DFT (PBEsol) gives high cristobalite (silica) a total (electronic + ionic) dielectric constant of 4. As measured, SiO2 (amorphous, fused quartz) has a static permittivity of 3.9 (at 1 MHz).
DFT (PBEsol) predicts that wolframite-type magnesium tungstate (No. 13) (+1.5% uniaxial deformation along [100]) has a total (electronic + ionic) dielectric constant of 14. Experiment gives unstrained MgWO4 (P2/c) a static permittivity of 18 (298 K, component eps11, 5-500 kHz).
DFT (PBEsol) predicts that bismuth sodium titanate (No. 15) has a total (electronic + ionic) dielectric constant of 14. As measured, Bi0.5Na0.5TiO3 (alloy, rhombohedral perovskite, R3c) has a static permittivity of 525 (ceramic, at 1 MHz).
DFT (PBEsol) predicts that AlY$_3$O$_6$ (No. 146) (under 6 GPa pressure) has a total (electronic + ionic) dielectric constant of 16.
r2SCAN meta-GGA gives Ca$_2$TeF$_2$ (No. 164) a total (electronic + ionic) dielectric constant of 11.
DFT (PBEsol) predicts that lithium chloride (No. 186) has a total (electronic + ionic) dielectric constant of 5. Experiment gives LiCl (Fm-3m) a static permittivity of 11.8 (single crystal, 293 K, at 1 kHz).
r2SCAN+D3(BJ) predicts that potassium uranate (No. 65) has a total (electronic + ionic) dielectric constant of 7.
DFT (PBEsol) gives LaSF (P4/nmm) (+1% biaxial strain in the (001) plane, other dimensions held) a total (electronic + ionic) dielectric constant of 19.
DFT (PBEsol) gives CdSrK$_2$Sb$_2$ (No. 115) (remark: doubtful) a total (electronic + ionic) dielectric constant of 16.
DFT (PBEsol) gives Zn$_3$HgS$_2$Se$_2$ (No. 25) (remark: doubtful) a total (electronic + ionic) dielectric constant of 13.
DFT (PBEsol) predicts that SnCaSeO$_6$ (No. 149) has a total (electronic + ionic) dielectric constant of 11.
DFT (PBEsol) predicts that NaAlS2 (R3m) has a total (electronic + ionic) dielectric constant of 10.